Crystal  Space group  Method  Cell volume per atom [Å³/atom]
TlIrSe3  Cmcm  r2SCAN+rVV10  24.2